With r2SCAN+D3(BJ), we obtain for VNO₂F₆ (Cmmm, orthorhombic) a ΔEf of -2.0 eV atom⁻¹.